| Crystal | Space group | System | Theory | Result |
|---|---|---|---|---|
| SnPtO4 | P2/m | - | MS-B86bl | formation energy -0.91 eV per atom |
| AlIn4PSb4 | R3m | - | GGA-PBEsol | DOS near EF (about ±0.2 eV) 0.048 states/eV per atom |
| Ga7InTe2Se6 | P3m1 | (0001) in-plane biaxial strain of +2.4%, no out-of-plane cell relaxation | r²SCAN+D3(BJ) | E(ε) − E(0) 9.755 meV per atom; average in-plane stress (σxx + σyy)/2 (tensile > 0) 2.475 GPa |
| SrMgPt4Sn2 | R-3m | +0.5% uniaxial strain along [0001] | PET-OMAD-S (machine-learned potential) | cell volume per atom 19.9 A^3/atom |